Computed values

compound, space group, theory, remark, result
ZrRuNiIn, F-43m, MACE-MPA-0 (machine-learned potential), -, G_VRH 39.07 GPa; polycrystalline Young's modulus (Hill) 107.7 GPa; elastic stiffness constant C11 169.2 GPa; elastic stiffness constant C12 136.6 GPa; elastic stiffness constant C44 69.17 GPa; Hill-averaged Poisson ratio 0.378
SrAgAsO₄, Cmcm, Hartree-Fock, -, G_VRH 32.78 GPa; polycrystalline Young's modulus (Hill) 85.43 GPa; Hill-averaged Poisson ratio 0.303; isotropic aggregate V_P 4.839 km/s; transverse elastic wave velocity in the polycrystal 2.573 km/s; Debye temperature Θ_D from the average sound velocity 339.5 K
BaGd₂O₃, C2/m, SevenNet-0 (machine-learned potential), -, G_VRH 32.76 GPa; polycrystalline Young's modulus (Hill) 87.77 GPa; Hill-averaged Poisson ratio 0.340; isotropic aggregate V_P 4.085 km/s; transverse elastic wave velocity in the polycrystal 2.012 km/s; Debye temperature Θ_D from the average sound velocity 261.1 K
Zn2GeSiN4, Pm, PBEsol, -, G_VRH 90.77 GPa; polycrystalline Young's modulus (Hill) 231.0 GPa; Hill-averaged Poisson ratio 0.273; isotropic aggregate V_P 7.313 km/s; transverse elastic wave velocity in the polycrystal 4.088 km/s
LaAuSi, Pmma, PET-OMAD-S (machine-learned potential), -, G_VRH 33.95 GPa; polycrystalline Young's modulus (Hill) 90.42 GPa; Hill-averaged Poisson ratio 0.332; isotropic aggregate V_P 3.861 km/s; transverse elastic wave velocity in the polycrystal 1.939 km/s; Debye temperature Θ_D from the average sound velocity 230.0 K
SrZnAsF, P4/nmm, PET-OMAD-S (machine-learned potential), -, G_VRH 31.14 GPa; polycrystalline Young's modulus (Hill) 78.94 GPa; elastic stiffness constant C11 123.5 GPa; elastic stiffness constant C12 25.76 GPa; elastic stiffness constant C13 36.95 GPa; elastic stiffness constant C33 73.39 GPa
Pb₂SbI, R-3m, r2SCAN, -, G_VRH 17.79 GPa; polycrystalline Young's modulus (Hill) 45.22 GPa; elastic stiffness constant C11 59.69 GPa; elastic stiffness constant C12 18.84 GPa; elastic stiffness constant C13 23.46 GPa; elastic stiffness constant C33 46.06 GPa
ZnInAlSeTe₃, P1, SevenNet-l3i5 (machine-learned potential), -, G_VRH 16.22 GPa; polycrystalline Young's modulus (Hill) 41.10 GPa; Hill-averaged Poisson ratio 0.267; isotropic aggregate V_P 3.199 km/s; transverse elastic wave velocity in the polycrystal 1.804 km/s; Debye temperature Θ_D from the average sound velocity 188.5 K
Ga₃Al₃P₂Bi₄, P3m1, PET-MAD-S 1.6 (machine-learned potential), -, G_VRH 27.35 GPa; polycrystalline Young's modulus (Hill) 69.48 GPa; elastic stiffness constant C11 86.89 GPa; elastic stiffness constant C12 34.10 GPa; elastic stiffness constant C13 25.63 GPa; elastic stiffness constant C33 110.3 GPa
LaCoRh, Imma, PET-OMat-S (machine-learned potential), not the ground state, G_VRH 27.15 GPa; polycrystalline Young's modulus (Hill) 74.98 GPa; Hill-averaged Poisson ratio 0.381; isotropic aggregate V_P 3.866 km/s; transverse elastic wave velocity in the polycrystal 1.697 km/s; Debye temperature Θ_D from the average sound velocity 219.0 K
Ga₅AlP₄As₂, P3m1, GFN1-xTB (tight binding), -, G_VRH 30.39 GPa; polycrystalline Young's modulus (Hill) 77.51 GPa; elastic stiffness constant C11 89.66 GPa; elastic stiffness constant C12 33.12 GPa; elastic stiffness constant C13 34.84 GPa; elastic stiffness constant C33 144.8 GPa
CaYIr₂Ga, Imm2, PET-MAD-S 1.6 (machine-learned potential), -, G_VRH 43.99 GPa; polycrystalline Young's modulus (Hill) 116.4 GPa; Hill-averaged Poisson ratio 0.323; isotropic aggregate V_P 4.186 km/s; transverse elastic wave velocity in the polycrystal 2.141 km/s; Debye temperature Θ_D from the average sound velocity 262.3 K